r2SCAN run on Ru2ThGe2 in I4/mmm, tetragonal, neutral Ru monovacancy, 25-site supercell, all Δμ = 0 relative to the elemental phases finished: formation energy = 1.49 eV
PBE run on Si4C3Ge in P-43m, neutral Si interstitial, 64-atom cell, from the pure elements finished: formation energy = 2.41 eV
PET-OMat-S (machine-learned potential) run on In4PAs3 in R3m, rhombohedral, neutral As monovacancy (site 3 of 3), 32-site supercell, all Δμ = 0 relative to the elemental phases finished: formation energy = 2.14 eV
r2SCAN run on SnSi5C6 in P3m1, trigonal, neutral H interstitial, 48-site supercell, all Δμ = 0 relative to the elemental phases (remark: doubtful: it includes the strain energy of another functional's geometry) finished: formation energy = 2.20 eV
MS2 run on Mn2ZnSe4 in I41/amd, tetragonal, neutral Mn-on-Zn antisite, 28-site supercell, all Δμ = 0 relative to the elemental phases (remark: doubtful: it includes the strain energy of another functional's geometry) finished: formation energy = 0.14 eV
LAK run on RuTaN in P4/nmm, tetragonal, neutral Ta monovacancy, 24-site supercell, all Δμ = 0 relative to the elemental phases (remark: doubtful: it includes the strain energy of another functional's geometry) finished: formation energy = 0.89 eV
PBEsol run on Sc4O3S3 in R32, neutral O vacancy, 30-atom cell, from the pure elements finished: formation energy = 6.22 eV
r2SCAN run on Pb4SnSe4Te in Cm, neutral Pb vacancy (site 1 of 4), 30-atom cell, from the pure elements (remark: doubtful: it includes the strain energy of another functional's geometry) finished: formation energy = 1.53 eV
PET-MAD-S 1.6 (machine-learned potential) run on NbTiCN in P-1, triclinic, neutral Ti monovacancy, 32-site supercell, all Δμ = 0 relative to the elemental phases finished: formation energy = 4.52 eV
SevenNet-0 (machine-learned potential) run on 3R graphite (carbon), neutral O interstitial, 32-site supercell, all Δμ = 0 relative to the elemental phases (remark: doubtful: it includes the strain energy of another functional's geometry) finished: formation energy = 1.89 eV
PBEsol run on La2NCl3 in Ibam, neutral N interstitial, 24-atom cell, from the pure elements finished: formation energy = 1.67 eV
PBE run on Ge3Si3N8 in Cc, monoclinic, neutral N monovacancy (site 2 of 8), 28-site supercell, all Δμ = 0 relative to the elemental phases finished: formation energy = 4.39 eV
PBEsol run on GeC7 in P-43m, cubic, neutral C monovacancy (next to 3 C and 1 Ge), supercell of 32 atoms, under germanium-rich conditions (remark: doubtful: it includes the strain energy of another functional's geometry) finished: formation energy = 0.22 eV
MACE-MPA-0 (machine-learned potential) run on W2As3 in C2/m, monoclinic, neutral W monovacancy (8-fold site), supercell of 30 atoms, under arsenic-rich conditions finished: formation energy = 1.12 eV
PBE+D3(BJ) run on Mo4S7Se in P3m1, trigonal, neutral Mo monovacancy (site 1 of 4), 48-site supercell, all Δμ = 0 relative to the elemental phases finished: formation energy = 6.91 eV
MACE-MPA-0+D3(BJ) (machine-learned potential) run on In3GaTe4 in P3m1, neutral In vacancy (site 1 of 3), 32-atom cell, from the pure elements finished: formation energy = 1.81 eV